Calculated properties

compound; space group; system; method; adsorption energy of whole H2O in r2SCAN [eV]
Ta5Ga2C3; R-3m; (01-12) slab; DFT-r2SCAN; -0.83
Ti3Rh5; Pbam; (041) slab; DFT-r2SCAN; -1.01
Hf5MoSi4; P4/m; (201) surface; DFT-r2SCAN; -1.11
FeIr4; I4/m; (121) slab; DFT-r2SCAN; -0.58
Nb3Ni2Si; Fd-3m; (110) slab; DFT-r2SCAN; -1.07
full-Heusler Ru2VGe; -; (110) slab; DFT-r2SCAN; -0.81
NbSn; Pnma; (101) surface; DFT-r2SCAN; -0.85
Ta3MnRu4; Pmmm; (001) slab; DFT-r2SCAN; -1.13